Calculated properties

Formula	System	Method	Remark	Harmonic vibrational wavenumber ν̃ [cm-1]
α-cristobalite SiO2(101) with a single-silanol density of 4.9 nm⁻²	band of the O-H stretch of weakly hydrogen-bonded OH bonded to Si (the lower in wavenumber of 2 such; one mode per cell) at the reacting site before the step In-O-H* + HfCl4 → In-O-HfCl3* + HCl (earlier: InMe3 binds at O-H and loses Me as CH4, then H2O replaces the grafted group's Me with OH, releasing CH4 (twice)), 1.6 nm² cell	PBEsol	such values missed their lab check in r2SCAN+rVV10	3491